Simulation summary

When Rb2SiF6 (P-3m1) is calculated with PBEsol, of the electrons alone, the index of refraction is 1.441 and the birefringence is 0.018. In the lab, Rb2SiF6 (Fm-3m) shows a refractive index of 1.3534 (at 589 nm).
We ran r²SCAN, of the electrons alone, at long wavelengths on Rb2SnF6 (P-3m1) and found that its index of refraction is 1.449 and its birefringence is 0.015.
We ran r²SCAN, of the electrons alone, at long wavelengths on NaAgCdS2 (P3m1) and found that its index of refraction is 2.460 and its birefringence is 0.337.
When Cs3BiF6 (Fm-3m) is calculated with r²SCAN, of the electrons alone, at long wavelengths, the index of refraction is 1.510 and the birefringence is 0.000.